Calculated properties

[DFT-HSE06] bixbyite In₂O₃ in Ia3̄, cubic, N-Ti pair (NO–TiIn), charge +1, spin 1/2, on the In site with 6 O at a mean 2.19 Å, about C1 symmetry, nucleus: In with 5 O at 2.18 to 2.21 Å and 1 N at 2.28 Å, 2.28 Å from the atom with the most spin (remark: this charge is never the stable one): quadrupolar coupling constant C_Q of ¹¹⁵In = 168 MHz, EFG asymmetry parameter η = 0.16, Voronoi spin population of the atom = -0.002 electrons, integrated s spin density inside the atomic PAW sphere = -0.005 electrons, p-orbital spin population in the atom's PAW sphere = -0.003 electrons, d-projected spin magnetization within the atom's PAW sphere = 0.002 electrons